Simulation summary

crystal & case & theory & remark & result \\
\hline
near-interface Si vacancy in a pseudomorphic Si0.5Ge0.5/Si(001) heterostructure & Δz = 2.0 Å into Si from interface 1, site with coordination 4 (all Si) & HSE06 & one site in one model; one charge is only metastable; a nearby site is lower; a lower state of another sort isn't counted; this method missed its lab check & +2/+1 trap level above the Si0.5Ge0.5 valence band edge -0.42 eV; trap depth below the Si0.5Ge0.5 conduction band edge, +2/+1 transition 1.15 eV; defect level (+2/+1) above E_V of silicon 0.10 eV; E_CBM(Si) − ε(+2/+1) 1.03 eV; +1/0 trap level above the Si0.5Ge0.5 valence band edge -0.30 eV; trap depth below the Si0.5Ge0.5 conduction band edge, +1/0 transition 1.03 eV \\
interstitial H near the interface of SiO2 on Si0.5Ge0.5(001) strained to Si & 2.1 Å deep in Si0.5Ge0.5 from interface 1, bonded to 2 Si in the +1 charge state and to 1 Si in the -1 state & HSE06 & one site in one model; a metastable level; includes a wider rearrangement of the stack; this method missed its lab check & +1/0 trap level above the Si0.5Ge0.5 valence band edge 0.50 eV; trap depth below the Si0.5Ge0.5 conduction band edge, +1/0 transition 0.24 eV; +1/0 CTL referenced to the VBM of amorphous SiO2 4.49 eV; (+1/0) charge transition level below the CBM of amorphous SiO2 2.98 eV \\
near-interface hydrogen interstitial in HfO2/SiO2/strained Si0.5Ge0.5(001) (lattice-matched in plane to Si) & 0.3 Å into the Si0.5Ge0.5 from interface 1, the upper (001) face of Si0.5Ge0.5 against SiO2, bonded to 1 Ge + 1 Si at charge +1, bonded to 1 Si at charge -1 & TASK & one site in one model; a metastable level in HSE06; a lower state of another sort isn't counted; the same calculation in HSE06 missed its lab check & +1/0 trap level above the Si0.5Ge0.5 valence band edge 0.21 eV; 0/-1 trap level above the Si0.5Ge0.5 valence band edge 0.37 eV \\